Simulation summary

LDA predicts that a nanosheet of VTe2H (R3m) (N = 2 layers) has a conduction band minimum below the vacuum level of 4.39 eV.